First-principles data

Formula	Space group	Theory	Density of states within about 0.2 eV of the Fermi energy [states/eV per atom]
Ti2Mo2CN	I-4m2	LDA	0.795